Simulation summary

## zinc-blende Si0.5Ge0.5, substitutional Cd impurity at the Si site (Cd_Si), an ordered alloy, charge -1, spin 1/2, about Cs symmetry
HSE06 results
remark: sensitive to the k-mesh
total cadmium spin population: 0.11 electrons
total germanium spin population: 0.63 electrons
total silicon spin population: 0.27 electrons